## Br4CsGeRb (space group I4mm, tetragonal), -2% biaxial strain in the (110) plane
GW (G0W0 from r2SCAN) results
theoretical minimum direct band gap: 2.155 eV

## K2MgNa2P4Zn3 (space group Fmm2, orthorhombic)
DFT-PBEsol results
remark: doubtful
static dielectric constant: 15.8

## Mg2OS3 (space group P2_1, monoclinic)
MACE-MPA-0 (machine-learned potential) results
mean atomic volume: 17.0 A^3/atom

## zinc metatitanate (ZnTiO3) (space group Cmc2_1, orthorhombic)
vdW-DF2 results
E_f: -2.70 eV per atom
experiment: ZnTiO3 (R-3): formation enthalpy -309.1 kcal/mol, or -2.681 eV/atom (298 K)

## Mo8NbTaW2 (space group P-1, triclinic), +2.4% biaxial strain in the (100) plane
DFT-HSE06 results
theoretical bandgap: 0.00 eV

## Cd4SnS4Te (space group R3m)
DFT-PBEsol results
lowest ω_opt(Γ) (< 0 if imaginary): 42.86 cm⁻¹

## LiSSb (space group P2_1/m, monoclinic)
rVV10 results
G_VRH: 18.73 GPa
Hill-averaged Young's modulus: 46.51 GPa
Poisson's ratio from the Hill-averaged bulk and shear moduli: 0.241
polycrystalline longitudinal sound velocity: 3.842 km s⁻¹
vt (polycrystal): 2.243 km s⁻¹
elastic-constant Debye temperature TD: 257.1 K

## CoFe2Pd (space group C2/m, monoclinic)
DFT (LDA) results
total magnetic moment per atom: 1.78 μ_B/atom

## CaMg2Sb2 (space group P-3m1, trigonal), +1.5% uniaxial strain along [11-20], other dimensions held
DFT-PBEsol results
theoretical bandgap: 0.57 eV

## Ag2Ga3Ta (space group P4mm, tetragonal)
DFT-HSE06 results
E_f: 0.05 eV per atom

## Ca2Ag3Sn (space group R-3m)
vdW-DF3-opt1 results
density of electronic states g(E) within roughly 0.2 eV on either side of the Fermi level: 0.497 states/eV per atom

## CuGaZr6 (space group Pm-3, cubic)
rSCAN results
E_f: -0.18 eV per atom

## C4GeMoW2 (space group P3m1, trigonal), +0.5% biaxial strain in the (11-20) plane
PET-OMat-S (machine-learned potential) results
elastic strain energy: 0.547 meV atom⁻¹
average of the two in-plane principal stresses (tension taken as positive): 1.450 GPa

## Hg4C4PN7 (space group P1)
DFT-HSE06 results
theoretical bandgap: 3.13 eV

## Lu3P6YZr2 (space group Amm2, orthorhombic), +1.5% biaxial strain in the (010) plane, other dimensions held
DFT-r2SCAN results
lowest ω_opt(Γ) (< 0 if imaginary): 79.92 cm⁻¹

## CuNb4Sc (space group P4/mmm, tetragonal)
DFT-r2SCAN results
mean atomic volume: 17.7 A^3/atom

## NiRuY2Zn (space group Imm2, orthorhombic)
DFT-PBEsol results
remark: without LO-TO splitting
top zone-centre optical mode: 212 cm⁻¹

## Ir2MgTa (space group Fm-3m, cubic)
DFT-r2SCAN results
lowest ω_opt(Γ) (< 0 if imaginary): 103.3 cm⁻¹

## AlB2P3 (space group P3m1), at 4 GPa
DFT-PBEsol results
lowest ω_opt(Γ) (< 0 if imaginary): 100.8 cm⁻¹

## Au2CdMg5Pt4 (space group I4/mmm, tetragonal), at 10 GPa
HSEsol results
mean atomic volume: 15.0 A^3/atom

## Ni3Sn4 (space group C2/m, monoclinic), at 5 GPa
DFT-PBEsol results
lowest ω_opt(Γ) (< 0 if imaginary): 101.2 cm⁻¹

## Mg3S5Se3Zn5 (space group P3m1, trigonal)
GAM results
remark: doubtful: it includes the strain energy of another functional's geometry
E_f: -0.75 eV per atom

## CoMo4Nb (space group Cmm2, orthorhombic), +2.4% biaxial strain in the (001) plane, other dimensions held
DFT-PBEsol results
remark: without LO-TO splitting
top zone-centre optical mode: 251 cm⁻¹

## Ag2Al2SSe3 (space group C2, monoclinic)
OFR2 results
electron effective mass m*: 0.17 mₑ